Simulation summary

- Al3Sc (scandium trialuminide) (space group Pm-3m), V_Al–F complex, F coordinated by 1 Al and 2 Sc: DFT (r2SCAN) shortest F-Al distance 1.82 Å, shortest F-Sc distance 2.32 Å, distance of F from the nearest ideal Al site (a vacated one) 1.28 Å
- F occupying an interstitial site at the CsCl-type NiAl Σ5 (310)/[001] symmetric tilt grain boundary, solute coverage 3.86 atoms/nm²: DFT (r2SCAN) (remark: the solute changed the boundary's structure) shortest F-Al distance 1.88 Å, expansion normal to the boundary, relative to the clean one 0.35 Å
- interstitial F at the Σ7 (321)[-111] symmetric tilt grain boundary in CsCl-type RuAl, solute coverage 3.0 atoms/nm²: DFT (r2SCAN) shortest F-Al distance 1.91 Å, shortest F-Ru distance 2.26 Å, Bader charge of the F solute -0.95 e, expansion normal to the boundary, relative to the clean one 0.30 Å
- Al (aluminium) (space group Fm-3m), Cu on one Al site paired with F displaced from the center of a second, vacant Al site, 4.51 Å pair in a 108-site cell, parent sites 4.88 Å apart, 1 host atom common to both first shells, F–Al coordination number 3: DFT (r2SCAN) shortest F-Al distance 1.93 Å, displacement of F off the lattice site 1.56 Å
- AuAl2 (gold dialuminide) (space group Fm-3m), interstitial F (F(i)), lowest-energy site, F coordinated by 2 Al: DFT (r2SCAN) shortest F-Al distance 1.81 Å, distance of F from the nearest ideal Al site 1.52 Å
- CuAl2 (copper dialuminide) (space group I4/mcm), interstitial F (F(i)), modelled in a 96-site supercell of the θ phase: DFT (r2SCAN) shortest F-Al distance 1.77 Å, coordination number of F 2, relaxation volume 11.6 Å³, lowest principal value of the elastic dipole tensor 4.2 eV, middle principal value of the elastic dipole tensor 6.1 eV, highest principal value of the elastic dipole tensor 14.2 eV
- IrAl (space group Pm-3m), diffusion of interstitial F, at the top of the highest barrier on the 3D diffusion pathway, 3 Al and 2 Ir neighboring F: DFT (r2SCAN) (remark: the real crystal is probably full of vacancies, unlike this ideal one) shortest F-Al distance 1.75 Å, shortest F-Ir distance 2.07 Å, distance of F from the nearest ideal Al site 1.47 Å, length of F's hop 1.57 Å
- TiAl3 (titanium trialuminide) (space group I4/mmm), diffusion of interstitial F, at the top of the highest barrier on the 3D diffusion pathway, 1 Al and 2 Ti neighboring F: DFT (r2SCAN) shortest F-Al distance 1.73 Å, shortest F-Ti distance 2.12 Å, distance of F from the nearest ideal Al site 1.25 Å, length of F's hop 1.54 Å
- NbAl3 (space group I4/mmm), interstitial F, most stable site, F next to 2 Al and 1 Nb: DFT (r2SCAN) shortest F-Al distance 1.80 Å, shortest F-Nb distance 2.19 Å, distance of F from the nearest ideal Al site 1.46 Å